## cubic Rh2CrAl in Fm-3m
r²SCAN results
electrons per atom (filled shells, Rh 4d): 8.4
band centre from the Fermi level (filled shells, Rh 4d): -3.15 eV
electrons per atom (filled shells, Cr 3d): 4.8
band centre from the Fermi level (filled shells, Cr 3d): -2.19 eV
electrons per atom (filled shells, Al 3p): 2.2
band centre from the Fermi level (filled shells, Al 3p): -3.94 eV